Simulation summary

At the hybrid DFT (HSE06) level, indium-site chromium (Cr_In) in bixbyite indium(III) oxide (charge +1, spin 1, on the In site with 6 O at a mean 2.19 Å, about C2 symmetry, nucleus: In with 6 O at 2.12 to 2.32 Å, 3.37 Å from the atom with the most spin, mean of 2 alike) (remark: the isotropic part lacks core polarization) shows a smallest-magnitude principal value of the ¹¹⁵In hyperfine tensor of 30.1 MHz, a principal ¹¹⁵In hyperfine coupling constant of intermediate magnitude of 30.3 MHz and an A(¹¹⁵In) principal value (largest in magnitude) of 33.5 MHz.